Computed values

ωB97X-D3(BJ) predicts that gaseous GaMeF2⁻ (doublet, anion of: difluoro(methyl)gallium) has a Hirshfeld charge on Ga of 0.15 e, a Hirshfeld fragment charge of the CH3 ligand of -0.30 e, a charge on each fluorine atom by Hirshfeld partitioning of -0.42 e, a Ga Hirshfeld spin population of 0.75, a Hirshfeld spin population on CH₃ of 0.15 and a Hirshfeld spin population per F atom of 0.05. r2SCAN predicts that an O atom (bonded to 3 In; 2.77 Å from the defect) at an O vacancy holding one H (charge +1; as H on metal; the missing O was bonded to 1 Ga and 2 Zn; nearest metals Ga at 1.9 Å, Zn at 2.0 Å, Zn at 2.3 Å, In at 3.0 Å and Ga at 3.4 Å) in a-InGaZnO (In:Ga:Zn = 5:1:3) (remark: such values missed their lab check; a learned potential made the glass) has a ¹⁷O C_Q of 5.56 MHz and a quadrupolar asymmetry of 0.59. r2SCAN gives a Ga atom (bonded to 4 O; 3.77 Å from the defect) at an O vacancy (charge +2; the missing O was bonded to 1 In, 1 Ga and 1 Zn; nearest metals Ga at 2.0 Å, Zn at 2.1 Å, In at 2.3 Å, Ga at 2.6 Å and Ga at 3.3 Å) in low-density amorphous structure of InGaZnO4 at 5.53 grams per cubic centimetre (remark: such values missed their lab check; a learned potential made the glass; includes a lasting rearrangement of the glass) a gallium-71 quadrupolar coupling C_Q of -16.6 MHz and a quadrupolar asymmetry of 0.04. PBEsol ΔSCF on r²SCAN+rVV10 geometries predicts that an O atom (in Cl3H2HfO3Sn; bonded to Sn and Hf; accepting an H bond from O) of the adsorbed product of the step Sn-O-H* + HfCl4 → Sn-O-HfCl3* + HCl (earlier: SnCl4 binds at O-H and loses Cl as HCl, then H2O replaces the grafted group's Cl with OH, releasing HCl (three times)) on (101)-oriented α-cristobalite SiO2 with a single-silanol surface concentration of 4.9 × 10¹⁴ cm⁻² (surface concentration Γ = 0.61 nm⁻²) (remark: its lab check passed, but had no case like this; the product may have lower forms) has an O 1s BE (vs. E_vac of the adsorbate-free surface, one-point calibration to experiment) of 536.82 eV and an oxygen 1s core-electron binding energy shift (ΔCEBE) from the same level in the substrate of -1.12 eV. HSE06 + Boltzmann transport with a constant mean free path gives Cu4KS3 (P4/mmm) (r2SCAN-optimized geometry) (remark: the same calculation in r2SCAN missed its lab check; so anisotropic that a polycrystal's value can lie far from the mean) an ordinary low-field Hall coefficient R_H for B ∥ a at 295 K (negative for electrons) of 10.7 ×10⁻¹⁰ m³/C, a low-field ordinary Hall coefficient R_H at 295 K for B ∥ c of 7.18 ×10⁻¹⁰ m³/C and an ordinary R_H at 295 K (low-field limit, directional average, negative if electron-like) of 9.53 ×10⁻¹⁰ m³/C. LDA predicts that a (100)-oriented TiO2/SiO2 superlattice in the rutile structure (1 then 3 cation planes per repeat, cell relaxed to zero stress and then held fixed, P2/m symmetry, axes referred to ideal rutile, one domain, 0 K) (remark: the same calculation in r2SCAN+rVV10 missed its lab check; undoped rutile TiO2 comes out much too soft) has a smallest principal static dielectric constant ε_s,min of 14.8, a middle principal value of the diagonalised static permittivity tensor of 17.2 and a largest principal zero-frequency dielectric constant of 95.1. r²SCAN+rVV10 predicts that the reaction Ge (adatom) + Si (top layer) → Ge (top layer) + Si (adatom) (incorporation of an adatom) on adsorbate-free Si(001)-(2×1) strained biaxially by +3.0% in the surface plane (2.51 nm² surface cell) (remark: not checked against measurements; includes a change in the dimers' buckling and spins) has a reaction energy for incorporation (negative = exothermic) of 0.19 eV. B2GP-PLYP-D3(BJ)//ωB97X-D3(BJ) predicts that gaseous P(O)H2 (name: dihydridooxophosphorus) (remark: not checked against measurements) has a VIE of 9.72 eV, an adiabatic ionisation energy of 8.87 eV, a vertical electron affinity of 1.30 eV, an adiabatic electron affinity (AEA) of 1.76 eV and an anion vertical electron detachment energy (VEDE) of 2.15 eV. PBEsol predicts that Hg-doped Σ9 (221)[1-10] symmetric tilt grain boundary of fcc Al (0.96 nm² per solute atom) (remark: only its sign in r2SCAN was checked against measurements) has a Rice-Wang embrittlement energy per solute atom, signed negative for embrittlers and positive for cohesion enhancers, solute at its lowest-energy site on either fracture surface of -0.51 eV. r2SCAN predicts that Hg on Hf's site in monoclinic HfO2 (P21/c) (net spin 0 μB at charge 0 and 1 μB at charge -1) (remark: this method missed its lab check) has an E(0/−1) - E_VBM of 0.20 eV and an E_CBM - E(0/−1) of 4.39 eV. ωB97X-D3(BJ) predicts that an intermediate formed when TaI5 undergoes gas-phase ligand exchange with BH3 to yield TaHI4 and BH2I (on the singlet surface, new bonds made with the old ones still present) has a molar entropy at 298 K and 1 bar referenced to the isolated reactants of -148.1 J/(mol K), a r_Ta–B (extra reactant–reactant bond) of 2.77 Å, a Mayer bond order of the additional Ta–B bond between the two reactants of 0.22 and a net charge of the first reactant fragment from Hirshfeld population analysis of 0.23 e. r2SCAN gives an O atom (bonded to 2 In and 1 Ga; 2.74 Å from the defect) at interstitial H (charge -1; as H on metal; nearest metals In at 1.8 Å, Ga at 2.2 Å, Ga at 2.7 Å, Zn at 3.1 Å and In at 3.1 Å) in a-InGaZnO (In:Ga:Zn = 1:2:1) (remark: such values missed their lab check; a learned potential made the glass; usually not the lowest form at this charge; the sign means little, as η is near 1) a ¹⁷O C_Q of -4.57 MHz and a quadrupolar asymmetry of 0.95. RPBE//rev-vdW-DF2 predicts that cyclo[C(C(CH)(CH2))CCHC(CH2)CHCH]* → cyclo[C(C(C)(CH2))CCHC(CH2)CHCH]* + H* on Ru(10-15) (remark: not checked against measurements) has an energy of reaction with all species adsorbed separately of -0.23 eV. rev-vdW-DF2 gives an ordered monolayer of the phosphonic acid C6H7O3P (R-PO(OH)2 → RPO3H* + H*, R = phenyl, H* on a surface anion) on bare monoclinic ZrO2(-111) (4.51 molecules per nm², 2 per cell) (remark: this kind of calculation missed its lab check; such tilts were far too large) a mean θ_tilt (tail axis to surface normal) of 19.5 °. r2SCAN predicts that polar o-ZrO2 co-doped on the cation sublattice with Gd (3.12%) and Nb (3.12%) (fully relaxed, one Zr30GdNbO64 SQS, uniform shift-across (SA) switching path through Pbcm, O passing through the cation planes) (remark: not checked against measurements) has a ΔE_sw (switching barrier) of 139.7 meV per formula unit, an energy of the polarization-reversed state with respect to the starting state, for a fixed dopant arrangement of 0.5 meV per formula unit and a ferroelectric polarization P_s along c, half of the total reversal 2P_s of 68.1 μC cm⁻². a collision-limit estimate on ωB97M-V//PBE0-D3(BJ) predicts that the gas-phase reaction [ZnMeF]2 → 2 ZnMeF (remark: not checked against measurements) has an upper limit of log10 k∞ (k∞ in s⁻¹) at 200 °C of 3.5, an upper limit of log10 k∞ (k∞ in s⁻¹) at 300 °C of 5.8 and an upper limit of log10 k∞ (k∞ in s⁻¹) at 400 °C of 7.3. r2SCAN gives a freestanding (110) thin film (t = 4.05 nm) of Cu (Fm-3m) (32-layer slab at 300 K, current in the [1-10] direction, from site projections within atomic spheres) a G_layer/G_total (ballistic, layer 7 from the top) of 3.2 %, a G_layer/G_total (ballistic, layer 8 from the top) of 3.1 %, a G_layer/G_total (ballistic, layer 9 from the top) of 3.1 %, a G_layer/G_total (ballistic, layer 10 from the top) of 3.1 %, a G_layer/G_total (ballistic, layer 11 from the top) of 3.1 % and a G_layer/G_total (ballistic, layer 12 from the top) of 3.1 %. r²SCAN-D4/SMD//B3LYP-D4 with no outer waters gives the binding of NH3 to [Bi(NH3)2(H2O)6]³⁺ in water to give [Bi(NH3)3(H2O)3]³⁺ and 3 H2O (remark: the same calculation in ωB97M-V/SMD missed its lab check; the method's mean absolute error on like measurements is 8.8 log units) a log stability constant (log₁₀ K) at 25 °C of 4.5. scalar-relativistic MP2 gives an isolated Ru⁰–Ag⁰ atom pair (lowest electronic state found, relative to the separated-atom limit) (remark: not checked against measurements) an interaction energy at a separation of 0.4 Å of 5648.0 eV, an interaction energy at a separation of 0.45 Å of 4026.4 eV, an interaction energy at a separation of 0.6 Å of 1698.0 eV, an interaction energy at a separation of 0.7 Å of 982.5 eV, an interaction energy at a separation of 0.8 Å of 566.6 eV and an interaction energy at a separation of 0.9 Å of 336.9 eV. a collision-limit estimate on ωB97M-V//PBE0-D3(BJ) gives the gas-phase reaction HfMe → Hf + Me (remark: not checked against measurements; spin-orbit coupling is treated only roughly) an upper limit of log10 k∞ (k∞ in s⁻¹) at 200 °C of -13.6, an upper limit of log10 k∞ (k∞ in s⁻¹) at 300 °C of -8.5 and an upper limit of log10 k∞ (k∞ in s⁻¹) at 400 °C of -4.9. r²SCAN ΔSCF gives the point defect Ag_i in beta-N4Si3 (charge -1, atom: N with 3 Si at 1.72 to 1.83 Å, 4.3 Å from the defect) (remark: such values missed their lab check) a N 1s binding energy shift with respect to the corresponding site in the pristine bulk of -0.83 eV, a N 1s binding energy minus its site-averaged value in the defect-free lattice of -1.13 eV, an initial-state component of the nitrogen 1s XPS chemical shift, referenced to the same crystallographic site in the defect-free host of -0.72 eV and a final-state contribution to the N 1s core-level shift relative to the same site in the perfect crystal of -0.11 eV. RPBE//rev-vdW-DF2 predicts that the reaction SiHF3* → SiF3* + H* on Si-terminated C54-TiSi2(111) (remark: DFT didn't follow the whole path) has an apparent activation barrier, referenced to the gas-phase reactant of 0.66 eV. LAK on r²SCAN geometries predicts that an O atom (bonded to 2 In and 2 Zn; 2.47 Å from the defect) at an O vacancy holding two H (charge 0; as two H on metals; the missing O was bonded to 3 In and 1 Zn; nearest metals In at 2.1 Å, Zn at 2.1 Å, In at 2.2 Å, In at 2.6 Å and Zn at 2.9 Å) in amorphous In-Zn oxide (In:Zn = 1:3) (remark: such values missed their lab check; a learned potential made the glass) has a ¹⁷O C_Q of 2.82 MHz. r²SCAN+rVV10 predicts that the reaction Si-O + H2O → Si-OH + H-O of one molecule with one Si-O bond in amorphous SiOₓ with x = 1.5 (modelled as Si44O66) (at one 1.63 Å bond picked for a low product, with the attacked Si bonded to 4 O, and the leaving O to 2 Si at an angle of 153° to the bond) (remark: this method missed its lab check on reaction energies; the glass is a bond-switching model) has a reaction free energy (25 °C, 1 bar of each gas) of 0.10 eV, a reaction free energy (400 °C, 1 bar of each gas) of 0.69 eV and a reaction free energy (900 °C, 1 bar of each gas) of 1.45 eV.